Simulation summary

[transition-state theory on HSE06-D3(BJ)//r2SCAN+rVV10] amorphous SiO₂ film surface with an areal OH density of 4.1/nm², reaction O-H* + MoCl5 → O-MoCl4* + HCl at a full inhibitor layer of (3-aminopropyl)triethoxysilane (bound by APTES + H* → SiC7H18NO2* + C2H6O; 1.4 per nm²), 1.45 nm² surface unit cell, gas-phase pressure of 10 Pa (remark: not checked against measurements; an unconfirmed saddle; one patch of a glass that a learned potential made; the slab has a lower form; with estimated vibrations): base-10 logarithm of the unimolecular rate constant from the adsorbed state in s⁻¹ at 400 °C = 5.4
[LAK on r2SCAN geometries] a-InGaZnO₄ model prepared by cooling at 270 K/ps, O atom (neighbours Ga at 1.86 Å (which has 4 O), Ga at 2.10 Å (4 O), In at 2.16 Å (6 O), In at 2.23 Å (6 O); 2.35 Å from the defect) at interstitial H (charge -1; as H on metal; nearest metals Ga at 1.7 Å, Ga at 1.8 Å, Ga at 2.5 Å, In at 2.8 Å and Ga at 3.2 Å) (remark: such values missed their lab check; a learned potential made the glass; usually not the lowest form at this charge; includes a lasting rearrangement of the glass): ¹⁷O quadrupole coupling C_Q (eQV_zz/h) = 1.61 MHz, ηQ = 0.86